Computed values

Q: What does DD-PBE0 on HSE06 geometries give for Se on O's site in monoclinic ZrO2 (P21/c) (charge +1, spin 1/2, on the O site with 3 Zr at a mean 2.09 Å, about C1 symmetry, nucleus: Se with 2 O at 2.42 to 2.58 Å and 4 Zr at 2.52 to 2.95 Å, part of the defect and with the most spin) (remark: this charge is never the stable one)?
A: The N↑ − N↓ in the atom's Voronoi cell is 0.530 electrons.

Q: What does rev-vdW-DF2 give for the band of the O-C stretch of CH3 bonded to O (mixed with the Si-O stretch of O bonded to Hf and Si; 2 modes per cell) at the reacting site after the step O-H* + O-Hf(OMe)3* → (O)2Hf(OMe)2* + MeOH (earlier: Hf(OMe)4 monomer binds at O-H and loses OMe as MeOH) on a-SiO<sub>2</sub> (4.1 OH/nm²) (computational cell 1.5 nm² in area) (remark: one small patch, and a learned potential made the glass; the product may have lower forms)?
A: The average length of the stretching bonds is 1.414 Å.